Calculated properties

Crystal	Symmetry	System	Theory	Computed band gap [eV]
Li2H6PtO6	P-3, trigonal	(0001) in-plane biaxial strain of -2.25%	B1WC	4.4